Calculated properties

the reaction AlCl3* → AlCl2* + Cl* on Al/Co-terminated CoAl(110) precovered with 17.6 Co per nm², 0.91 nm² cell
functional: harmonic transition-state theory on RPBE//rev-vdW-DF2
remark: may include the slab's own magnetism; an adsorbed state may be short-lived; it may split as it lands; no saddle was found on the path; may be too fast, as any rise to the separated fragments isn't counted; further bonds break past the saddle
base-10 logarithm of the forward reaction rate constant in s⁻¹ at 200 °C: 10.2
base-10 logarithm of the forward reaction rate constant in s⁻¹ at 300 °C: 10.8
base-10 logarithm of the forward reaction rate constant in s⁻¹ at 400 °C: 11.3

reaction Rh(MeCp)(chd)* → Rh(MeCp)* + chd* on Rh(211) precovered with 7.9 O per nm², 1.78 nm² cell, chd: 1,3-cyclohexadiene
functional: harmonic transition-state theory on rev-vdW-DF2
remark: this method missed its lab check on clean surfaces' barriers; the layer rearranges into a higher form than its reference, and a lower one may exist; an adsorbate's ring lies on the surface, and has nearly left its metal; the barrier may be too high, as the path starts above the reactants' lowest state; the surface itself rearranges; may be too fast, as any rise to the separated fragments isn't counted
base-10 logarithm of the forward reaction rate constant in s⁻¹ at 200 °C: 2.1
base-10 logarithm of the forward reaction rate constant in s⁻¹ at 300 °C: 3.9
base-10 logarithm of the forward reaction rate constant in s⁻¹ at 400 °C: 5.2